Computed values

When the reaction H(g) → H(surface) on initially unpassivated, dimerized silicon (100) in the buckled p(2×2) structure, after adsorbing 3.4 hydrogen atoms per nm² (in-plane supercell area: 1.18 nm2) is calculated with r2SCAN+rVV10 (remark: this method missed its lab check on metals), the coverage-averaged reaction energy, 0 → this coverage is -3.40 eV.